Computed values

crystal & space group & case & method & remark & result \\
\hline
tetragonal ordered Ga₀.₂Al₀.₈N & I4/m, No. 87 & - & r2SCAN+D4 & doubtful & hole effective mass (harmonic mean over directions) 0.589 mₑ \\
triclinic Cu₄Ge₂Te₃Se₃ & P1, No. 1 & - & HLE16 & - & hole effective mass (harmonic mean over directions) 0.287 mₑ; median energy of optical transitions 2.444 eV \\
tetragonal ordered ZnS₀.₈Te₀.₂ & I4̄, No. 82 & - & r2SCAN+D3(BJ) & - & hole effective mass (harmonic mean over directions) 0.383 mₑ \\
monoclinic Hf₂ZrS₂Se₄ & C2/m, No. 12 & 2D form, 2 layers & rVV10 & - & hole effective mass (harmonic mean over directions) 0.201 mₑ \\